Calculated properties

With r²SCAN+D3(BJ), we obtain for the point defect Mo$_{\mathrm{Nb}}$[0] (site 1 of 2) in Nb$_{2}$MoVS$_{8}$ (Pmm2, no. 25) (vs. pure elements, 24 atoms/cell) a formation energy of 0.64 eV.
Calculations on the point defect V$_{\mathrm{Ca}}$[0] in SrCaPt (F$\bar{4}$3m, no. 216) (vs. pure elements, 48 atoms/cell) with MACE-MPA-0 (machine-learned potential) yield a formation energy of 0.54 eV.
With PET-OMat-S (machine-learned potential), we obtain for the point defect In$_{\mathrm{Co}}$[0] in InCoSb (F$\bar{4}$3m, no. 216) (vs. pure elements, 24 atoms/cell) a formation energy of 1.59 eV.
With MACE-MPA-0 (machine-learned potential), we obtain for the point defect V$_{\mathrm{Ge}}$[0] (5-fold site) in Ca$_{2}$PdCu$_{4}$Ge$_{3}$ (P$\bar{4}$m2, no. 115) (vs. pure elements, 30 atoms/cell) a formation energy of 0.93 eV.
With r²SCAN+rVV10, we obtain for a neutral Pt vacancy in PtSSe (P-3m1) (24-atom cell, from the pure elements) (remark: doubtful: it includes the strain energy of another functional's geometry) a formation energy of 3.71 eV.
With HSE, we obtain for the point defect Sb$_{\mathrm{Ag}}$[0] (6-fold site) in LaAg$_{3}$Sb$_{2}$ (P$\bar{3}$m1, no. 164) (vs. pure elements, 36 atoms/cell) (remark: doubtful: it includes the strain energy of another functional's geometry) a formation energy of 1.86 eV.
Calculations on the point defect V$_{\mathrm{Sb}}$[0] (site 1 of 7) in In$_{6}$AlSb$_{7}$ (P1, no. 1) (vs. pure elements, 28 atoms/cell) with OFR2 (remark: doubtful: it includes the strain energy of another functional's geometry) yield a formation energy of 2.68 eV.
With r²SCAN, we obtain for the point defect V$_{\mathrm{Si}}$[0] (site 1 of 3) in Ge$_{4}$Si$_{3}$ (I$\bar{4}$m2, no. 119) (70-atom simulation cell, Si-rich chemical potentials) (remark: doubtful) a formation energy of 3.53 eV.
Calculations on the point defect V$_{\mathrm{As}}$[0] (next to 2 Cd and 2 Zn) in CsCdZn$_{3}$As$_{3}$ (Pmm2, no. 25) (vs. pure elements, 32 atoms/cell) with TM (remark: doubtful: it includes the strain energy of another functional's geometry) yield a formation energy of 1.58 eV.
Calculations on the point defect O$_{\mathrm{i}}$[0] in Sn$_{4}$GeSi$_{9}$ (Cm, no. 8) (vs. pure elements, 42 atoms/cell) with MACE-MPA-0 (machine-learned potential) yield a formation energy of -3.11 eV.
With AM05, we obtain for the point defect Fe$_{\mathrm{Ga}}$[0] in FeGaAl (I4mm, no. 107) (vs. pure elements, 27 atoms/cell) (remark: doubtful: it includes the strain energy of another functional's geometry) a formation energy of 0.95 eV.
Calculations on the point defect V$_{\mathrm{Ba}}$[0] in BaMg$_{5}$Ga$_{2}$ (Immm, no. 71) (vs. pure elements, 32 atoms/cell) with LDA (remark: doubtful: it includes the strain energy of another functional's geometry) yield a formation energy of 3.10 eV.